compound  system  functional  remark  result
a free-standing (101) film of 8 cation layers cut from polar orthorhombic (Pca21) Hf0.5Zr0.5O2  polar axis c, Hf and Zr in alternate planes, with 2 H2O taken up on each face per 37 Å² cell  r2SCAN+rVV10  not checked against measurements; it may have no barrier to the lower form; sensitive to the arrangement of H; only metastable  vacuum level of the positively polarized surface relative to the negatively polarized surface -2.99 eV; ΔIP vs. bare film (bulk VBM reference, mean of both surfaces) -0.26 eV
free-standing HfO2 slab (parent phase: polar orthorhombic Pca21, orientation: (001), cation layers: 6)  polar axis along c, under +1.5% biaxial strain, 1 OH⁻ adsorbed on the positive surface and 1 H⁺ on the negative surface per 27 Å² cell  HSE06 on r2SCAN+rVV10 geometries  not checked against measurements; sensitive to the arrangement of H  vacuum level of the positively polarized surface relative to the negatively polarized surface 0.36 eV
free-standing ZrO2 slab (parent phase: polar orthorhombic Pca21, orientation: (001), cation layers: 6)  polar axis [001], 1 × (O → NH) per side per 27 Å², surfaces named by the polarization before relaxation  HSE06 on r2SCAN+rVV10 geometries  not checked against measurements; the film left that phase as it relaxed, and what it became depends on the search; sensitive to the arrangement of H  vacuum level of the positively polarized surface relative to the negatively polarized surface 0.00 eV